Computed values

crystal & symmetry & system & theory & remark & result & measured \\
\hline
InSb & - & $\mathrm{Si_{i}}$ & DD-RSH-CAM + a hydrogenic model with r2SCAN's band mass & an unsure finite-size correction; a lower state may be missing; spin-orbit coupling matters here, and is left out; this method missed its lab check & (2+/1+) double donor level above the valence band 0.44 eV; (2+/1+) double donor level below the conduction band 0.00 eV; (1+/0) donor level above the valence band 0.44 eV; (1+/0) donor level below the conduction band 0.00 eV & - \\
β-Si$_{3}$N$_{4}$ & #176 & $\mathrm{Mg_{i}}$ & hybrid DFT (HSE06) & a lower state may be missing; the host's gap may be too narrow; this method missed its lab check & (2+/1+) double donor level above the valence band 4.17 eV; (2+/1+) double donor level below the conduction band 1.59 eV; (1+/0) donor level above the valence band 4.58 eV; (1+/0) donor level below the conduction band 1.18 eV & - \\
nitrogen-on-oxygen substitutional defect in amorphous indium-gallium-zinc oxide (In:Ga:Zn molar ratio of 3:1:1) & - & at an O site originally bonded to In at 2.06 Å, In at 2.06 Å, In at 2.17 Å & hybrid DFT (HSE06) & a learned potential made the glass; not checked against measurements, and a related check on crystals missed; one site in one model & (1+/1−) transition level above the valence band 1.70 eV & - \\
4H-SiC & - & $\mathrm{Be_{Si}}$, in its lowest form at each charge & DD-r2SCAN & not checked against measurements & (1−/2−) double acceptor level above the valence band 1.36 eV; pressure coefficient of the (-1/-2) charge transition level with respect to the valence band edge -3 meV/GPa; pressure coefficient of E$_{C}$ − ε(-1/-2) 6 meV/GPa & SiC (6H, P63mc): defect level above the valence band = 0.6 eV (for Be, acceptor, second level, thermal ionisation) \\